Calculated properties

Q: What does HSE06 on r2SCAN geometries give for an O atom (bonded to 1 In, 1 Ga and 2 Zn; 3.72 Å from the defect) at interstitial H (charge -1; as a hydroxyl; nearest metals Ga at 2.5 Å, Ga at 2.6 Å, Zn at 2.6 Å, In at 2.7 Å and Ga at 2.8 Å) in amorphous InGaZnO4 generated with a cooling rate of 270 K/ps (remark: such values missed their lab check; a learned potential made the glass; it may ionize in a larger cell; metals trap two of the electrons, and in HSE06 such forms are almost never as stable as charge +1; includes a lasting rearrangement of the glass)?
A: The quadrupole coupling C_Q of ¹⁷O is -4.01 MHz.